Zr₂Ir₃Pt₃ intermetallic (P4mm), (112) facet | r²SCAN | E_surf: 2.33 J/m²
FePtSi (iron platinum silicide) (Pnma) | r²SCAN | G-modulus: 59 GPa | E-modulus: 157 GPa
Ba2BiNbO6 (Fm-3m) | r²SCAN | E_f: -2.68 eV/atom
La₂HfO₄ (lanthanum hafnium oxide) (Pmm2) | r²SCAN | net spin moment: 0.07 μB/atom